Computed values

| crystal | theory | remark | conduction offset (film less substrate) [eV] |
|---|---|---|---|
| orthorhombic Bi₂S₃(100) with a tetragonal Pb₂ZrTiO₆(100) [perovskite (110)] overlayer | r2SCAN+rVV10 with HSE06 band edges | this method missed its lab check | 0.83 |
| cubic CsPbBr₃(110) with a cubic TiPtGe(110) overlayer | r2SCAN+rVV10 with HSE06 band edges | this method missed its lab check | 0.27 |
| orthorhombic BiF₃(010) with a cubic BeS(100) overlayer | r2SCAN+rVV10 with HSE06 band edges | this method missed its lab check | 1.34 |
| Pnma BiF3(101) on R-3c Ba3W2O9(11-23) | r2SCAN+rVV10 with HSE06 band edges | this method missed its lab check | -0.51 |
| trigonal Hf₂N₂S(011̄1) with a cubic Bi₄Si₃O₁₂(110) overlayer | r2SCAN+rVV10 with HSE06 band edges | this method missed its lab check | 0.96 |
| rhombohedral AlF₃(011̄2) with a rhombohedral Ge₄As₂Te₇(0001) overlayer | r2SCAN+rVV10 with HSE06 band edges | this method missed its lab check | -1.71 |
| cubic CdS(110) with a eulytite-type Bi₄Ge₃O₁₂(110) overlayer | r2SCAN+rVV10 with HSE06 band edges | this method missed its lab check | 1.50 |
| rhombohedral CrGeTe₃(0001) with a hexagonal CdS(101̄0) overlayer | r2SCAN+rVV10 with HSE06 band edges | this method missed its lab check | 0.76 |
| orthorhombic BaNb₂O₆(010) with a cubic PbSe(110) overlayer | r2SCAN+rVV10 with HSE06 band edges | this method missed its lab check | -0.85 |
| Pmn21 Cu2MgSiSe4(010) on C2/m BiS2(10-1) | r2SCAN+rVV10 with HSE06 band edges | this method missed its lab check | 1.39 |
| tetragonal BiOF(001) with a cubic Sc₄C₃(100) overlayer | r2SCAN+rVV10 with HSE06 band edges | this method missed its lab check | -0.70 |
| rhombohedral RbLaS₂(0001) with a β-PbF₂(111) overlayer | r2SCAN+rVV10 with HSE06 band edges | this method missed its lab check | -1.66 |
| P-4m2 Ga2AsP(001) [zincblende (100)] on F-43m CuCl(100), fit 2 | r2SCAN+rVV10 | not checked against measurements | -0.22 |
| cubic PbSe(110) with a monoclinic ScTaO₄(110) overlayer | r2SCAN+rVV10 with HSE06 band edges | this method missed its lab check | 2.07 |
| cubic CuBr(100) with a tetragonal AlInP₂(001) [zincblende (100)] overlayer, coincidence cell 2 | r2SCAN+rVV10 | this method missed its lab check | 0.05 |
| P2/c InNbO4(110) on Fm-3m PbS(110) | r2SCAN+rVV10 with HSE06 band edges | this method missed its lab check | 1.28 |
| hexagonal K₃P(101̄0) with a pyroxene-type BiGaO₃(010) overlayer | r2SCAN+rVV10 with HSE06 band edges | this method missed its lab check | -0.47 |
| cubic PbTe(111) with a monoclinic Ta₂O₅(100) overlayer | r2SCAN+rVV10 with HSE06 band edges | this method missed its lab check | 0.28 |
| cubic PbS(100) with a cubic NaF(100) overlayer | r2SCAN+rVV10 with HSE06 band edges | this method missed its lab check | 4.15 |
| cubic PbS(100) with a monoclinic Ga₄GeO₈(001) overlayer | r2SCAN+rVV10 with HSE06 band edges | this method missed its lab check | -0.47 |
| tetragonal Ga₂AsP(112) [zincblende (110)] with a cubic Ge(110) overlayer, coincidence cell 2 | DFT-HSE06 | not checked against measurements | -0.29 |
| rhombohedral Ge₄As₂Te₇(0001) with a tetragonal PtS(100) overlayer | r2SCAN+rVV10 with HSE06 band edges | - | 1.12 |
| cubic PbTe(111) with a palmierite-type Sr₃V₂O₈(0001) overlayer | r2SCAN+rVV10 with HSE06 band edges | this method missed its lab check | 2.00 |
| rhombohedral Ba₃Nb₂O₈(011̄2) with an orthorhombic Bi₂O₂S(110) overlayer | r2SCAN+rVV10 with HSE06 band edges | this method missed its lab check | -2.72 |